DFT results

Al(CH3)Cl adsorbed on Al-terminated γ-TiAl(110) was studied in r2SCAN+rVV10//rev-vdW-DF2 (remark: the same calculation in rev-vdW-DF2 missed its lab check; the slab's lower magnetic state isn't used), where its E_f (vs. Al(s), CH4(g), HCl(g), H2(g)) equals -1.83 eV.

the gas-phase dissociative electron attachment e⁻ + SiF(NHMe) → SiF + NHMe⁻ was studied in r2SCAN-D4//ωB97X-D3(BJ) (remark: not checked against measurements), where its thermochemical threshold at 0 K equals 3.96 eV.

Within PBE0-D3(BJ) on r2SCAN+rVV10 geometries, the reaction Si-N + H2 → Si-H + H-N of one molecule with one Si-N bond in vitreous Si2N2O (for cleavage of one 1.77 Å bond selected for a low transition-state energy, where the attacked Si has 4 N neighbors and the departing N has 3 Si neighbors, with angles of 120° and 132° to the bond at that N) (remark: not checked against measurements; a learned potential made the glass) is found to have a pre-reaction complex (PRC) formation energy from the free gas molecule and the empty glass host of 0.46 eV.

The removal of one surface atom as SiCl2(g) on H-terminated Si(100)-(2×1), one H per dimer atom, with 2.5 HCl per nm² adsorbed (1.18 nm² supercell) was studied in rev-vdW-DF2//r2SCAN+rVV10 (remark: not checked against measurements; a rebuilt layer, which a real surface needn't reach; an upper bound), where its minimum removal energy over the sites sampled, any ligands coming from the surface equals 1.80 eV.

Cl in an interstitial position in orthorhombic Ta3N5 was studied in r2SCAN with HSE06 band edges (remark: a lower state may be missing), where its highest thermodynamically stable charge state equals 1 e and its minimum stable charge state equals -1 e.

Within r2SCAN-D4//ωB97X-D3(BJ), the gas-phase dissociative electron attachment e⁻ + Co(C2H4)2 → Co(C2H4)⁻ + C2H4 (remark: not checked against measurements; a ground state's spin is unsure) is found to have a thermochemical threshold at 0 K of 1.57 eV.

Within hybrid DFT (HSE06), interstitial H near the interface of Al2O3 on 4H-SiC(0001) (3.7 Å into the amorphous Al2O3 from interface 1, the Si face, (0001), of 4H-SiC against Al2O3, bonded to 1 O at charge +1, bonded to 2 Al at charge -1) (remark: one site in one model; its depth differs with its charge; this method missed its lab check) is found to have a position of the +1/-1 charge transition level relative to the valence-band maximum of 4H-SiC of 2.25 eV, a +1/-1 ionization level below the CBM of 4H-SiC of 0.88 eV, a defect level (+1/-1) above E_V of a-Al2O3 of 4.21 eV and a depth of the (+1/-1) defect level below the conduction band edge of amorphous Al2O3 of 1.23 eV.

Within r2SCAN ΔSCF, a hydroxyl's O at interstitial H (charge -1; with two electrons trapped on metals) in a-GaZnO (Ga:Zn = 2:1) (remark: a learned potential made the glass; without the cell's charged background, about 0.2 eV higher per unit of positive charge; most sites include a lasting rearrangement of the glass; most sites are probably less stable than at charge +1) is found to have an avg. ΔBE(O 1s) (6 sites, vs. mean O BE of the defect-free film) of 1.04 eV, a minimum ΔE_B(O 1s) over 6 sites, referenced to the mean for O in the defect-free film of 0.54 eV and an O 1s core-level shift (CLS) from the mean O 1s BE of the defect-free film, maximum across 6 sites of 1.53 eV.

Within rev-vdW-DF2, Al(N(CH3)2) adsorbed on Al-terminated θ-CuAl2(001) precovered with 13.7 O per nm² (supercell area of 1.46 nm²) (remark: this method missed its lab check on clean surfaces; the surface itself rearranges; the layer rearranges into a lower form than its reference; may include a further rebuilding of the surface) is found to have an E_f (vs. Al(s), CH4(g), NH3(g), H2(g)) of 0.27 eV and an adsorption energy difference from the bare surface (positive if weaker) of -0.68 eV.

Within RPBE//rev-vdW-DF2, adsorbed CH3CH2OH on Mo(110) (remark: the same calculation in rev-vdW-DF2 missed its lab check) is found to have an E_ad (negative = bound) of -0.14 eV and a ΔE_form with CH4, H2O and H2 gases as the energy reference of 1.79 eV.

Within optB88-vdW//rev-vdW-DF2, scission of Ir(CH2CHCH2)* into Ir(CH2CHCH)* and H* on the (011) face of IrSi terminated by Si (axes b < a < c) (remark: this method puts whole depositions too far uphill) is found to have an energy change of the surface reaction, each species adsorbed on its own of 0.67 eV.

Within CCSD(T)//ωB97X-D3(BJ), the gas-phase dissociative electron attachment e⁻ + LaCl2(OMe) → LaCl2⁻ + OCH3 (remark: not checked against measurements) is found to have a thermochemical threshold at 0 K of 3.62 eV.

Within RPBE//r2SCAN+rVV10, the reaction Ta(NMe2)5 → C10H29N5Ta* + H* (by C-H scission; Ta(NMe2)5 = pentakis(dimethylamido)tantalum) on clean Ru(0001) (surface cell area 1.01 nm²) (remark: not checked against measurements) is found to have a ΔE, separated reactants → adsorbed products, annealed surface of 1.76 eV.

F on O's site next to a vacancy of O in α-quartz SiO2 (P3221) (charge 0, spin 1/2, about C1 symmetry, nucleus: Si with 3 O at 1.62 to 1.63 Å and 1 Si at 2.40 Å, 2.4 Å from the atom with the most spin) was studied in r2SCAN on HSE06 geometries, where its spin density integrated over the atom's Voronoi cell equals 0.107 electrons.

Within RPBE//rev-vdW-DF2, the iridium adatom on Ir(211) with preadsorbed fluorine at an areal density of 5.5 F atoms/nm² (supercell area of 1.09 nm²) (remark: the same calculation in rev-vdW-DF2 missed its lab check on clean surfaces; an adsorbed state may be short-lived) is found to have a formation energy with respect to Ir(s) of 1.04 eV and an adsorption energy difference from the bare surface (positive if weaker) of 0.57 eV.

Within LAK on r2SCAN geometries, an O atom (bonded to 1 In, 1 Ga and 2 Zn; 2.72 Å from the defect) at an O vacancy (charge 0; the missing O was bonded to 1 In, 1 Ga and 2 Zn; nearest metals Ga at 1.7 Å, Zn at 1.7 Å, Zn at 1.9 Å, In at 2.8 Å and Ga at 3.5 Å) in In-Ga-Zn oxide (amorphous, 1:3:6 metal atomic ratio) (remark: such values missed their lab check; a learned potential made the glass) is found to have a nuclear quadrupole coupling constant C_Q of ¹⁷O of -2.36 MHz.

A Cu atom occupying a Ga lattice site in GaN (gallium nitride) (total spin moment of 2 μB in the 0 charge state and 1 μB in the -1 charge state) was studied in DFT (r2SCAN) (remark: such values missed their lab check), where its emission linewidth at 0 K for hole capture by the -1 charge state equals 0.33 eV.

Within ωB97M-V//r2SCAN+rVV10, the reaction Mg* + BCl3(g) → [1 B in Mg's place, with 1 Cl adsorbed]* + MgCl2(g) at a top Mg atom (originally bonded to 5 O) on bare MgO(100) surface (1.41 nm² supercell) (remark: not checked against measurements) is found to have a reaction energy of the conversion of 0.64 eV.

D022 HfGa3 (I4/mmm) was studied in hybrid DFT (HSE06) (remark: not checked against measurements), where its G/A (ballistic) across (001) equals 0.457 ×10¹⁵ S/m², its G/A (ballistic) across (100) equals 0.523 ×10¹⁵ S/m², its G/A (ballistic) across (110) equals 0.479 ×10¹⁵ S/m², its G/A (ballistic) across (101) equals 0.521 ×10¹⁵ S/m², its G/A (ballistic) across (111) equals 0.482 ×10¹⁵ S/m² and its direction-averaged specific Sharvin conductance equals 0.495 ×10¹⁵ S/m².

The reaction HCOOH → O2CH* + H* (by O-H scission) on clean Cu(111) (surface cell area 0.88 nm²) was studied in r2SCAN+rVV10, where its d_TS(O–H) of the bond cleaved in the reaction equals 1.49 Å, its lower bound on the saddle-point imaginary frequency equals 1029 cm^-1 and its zero-point energy difference between the transition state and the separated reactants equals -0.20 eV.

Pb substituting for Nb at the unstable stacking fault for 1/2[1-11] slip on (110) in cubic Nb (Im-3m) was studied in DFT (r2SCAN), where its Q_Bader(Pb), site nearest the fault plane equals -0.94 e, its d_NN(Pb), site closest to fault plane equals 2.918 Å, its net atomic charge of Pb from Bader analysis, far from the fault equals -0.96 e, its d_NN(Pb) far from the fault equals 2.971 Å and its V_rel (far from the fault) equals 5.4 Å³.

Within PBEsol ΔSCF on r2SCAN geometries, a native C interstitial paired with a P atom occupying a Si lattice site in 4H-SiC (4H polytype, charge -1, on the Si site with 4 C at 1.89 to 1.90 Å, atom: C with 1 C at 1.46 Å, 1 P at 1.62 Å and 2 Si at 1.93 to 2.08 Å, part of the defect) (remark: such values missed their lab check) is found to have a C 1s XPS chemical shift vs. the mean of all carbon sites in the defect-free crystal of -1.39 eV.

Sc(C2H4)Cp2 adsorbed on Al/Sc-terminated Al3Sc(111) was studied in optB88-vdW//rev-vdW-DF2 (remark: the same calculation in rev-vdW-DF2 missed its lab check), where its formation energy with Sc(s), CH4(g) and H2(g) as reference states equals 9.56 eV.

cyclo[CH2CH2CH2CH2CH] adsorbed on Si-terminated NbSi2(10-12) was studied in rev-vdW-DF2 (remark: this method missed its lab check), where its formation energy ΔE_f with respect to gaseous CH4 and H2 equals 3.07 eV.